DFT results

In3Sn2GeSb3 (space group R3)
functional: HSE06
electronic DOS in a window of about ±0.4 eV centered on the Fermi energy: 0.321 states/eV per atom
frequency of the highest optical mode at Γ in the computed cell: 154.9 cm^-1
formation energy referenced to the P3m1 phases of InSnSb and InGeSb: 7.085 meV per atom

SrCaYAgSe4 (space group P2/m), +1.6% biaxial strain in the (001) plane, other dimensions held
functional: PBEsol
remark: doubtful
direction-averaged optical dielectric constant: 7.188
mean long-wavelength refractive index: 2.681